DFT results

crystal & case & method & remark & Co 2p3/2 core-level shift with respect to the substrate line [eV] \\
\hline
clean Co(0001) & surface Co atom (bonded to 9 Co, and to Cl and Zr of the adsorbate; 0.1 Å above the adsorbate-free surface's top heavy atom; one of 2 alike) beside intact adsorbed ZrCl4, surface concentration Γ = 1.19 nm⁻² & PBEsol ΔSCF on r²SCAN+rVV10 geometries & its lab check passed, but had no case like this; about the mean of a spin-split line & -0.17 \\